Calculated properties

Q: What does HSE06 give for the monoclinic Ni5Ge (100) surface (space group C2/m, monoclinic) (11.0 Å film) (remark: doubtful: the run may have ended in a false, metastable or unconverged electronic or spin state)?
A: The density of states within about 0.2 eV of the Fermi energy is 0.263 states/eV per atom, the electron spin polarization in an energy window around EF is -4.22 % and the maximum local spin moment is 0.858 μ_B.